First-principles data

Task: estimate the r²SCAN result for CuPt-ordered GaAs0.5Sb0.5.
Answer: mean atomic volume 25.8 Å^3/atom

Q: What does DFT-LDA give for wurtzite ZnO [P63mc]?
A: The bulk modulus is 158 GPa.
Measurements on it find a bulk modulus of 142.56 GPa (wurtzite, single crystal, 298 K, adiabatic, Hill average, ultrasonic pulse).

Q: What does PET-MAD-S 1.6 (machine-learned potential) give for multilayer Ti3C2 MXene?
A: The mean atomic volume is 12.4 Å^3/atom.

Q: What does GGA-PBEsol give for BaReO3 [P63mc] (+2% biaxial strain in the (0001) plane)?
A: The mean density of states in a window of roughly ±0.2 eV centred on E_F is 0.489 states/eV per atom, the E(ε) − E(0) is 4.949 meV per atom and the mean in-plane stress σ_∥ (positive = tensile) is 2.712 GPa.